Q: What does r2SCAN ΔSCF on r2SCAN+rVV10 geometries give for a Si atom (bonded to H and 3 N) of intact adsorbed SiH(NMe2)3 on Ru(0001) with a quarter monolayer of atomic oxygen adsorbed at hcp hollows in a (2×2) arrangement (coverage 0.99 per nm²) (remark: its lab check passed, but had no case like this; at best metastable, as a reacted form is lower)?
A: The Si 2p3/2 BE (vs. EF, one-point calibration to experiment) is 101.40 eV.

Task: estimate the PBE0-D3(BJ) on r2SCAN+rVV10 geometries result for one He atom in Ta2O5 in non-crystalline form (remark: not checked against measurements; a learned potential made the glass; in some cells the barrier is only a lower bound for its path).
Answer: median of ETS − E_gas for permeation over 5 cells (TS: highest point of the easiest path through the glass, gas: free-gas reference state) 0.77 eV and migration barrier from the lowest-energy site to the highest saddle point on the most favorable path through the glass, median across 5 simulation cells 0.78 eV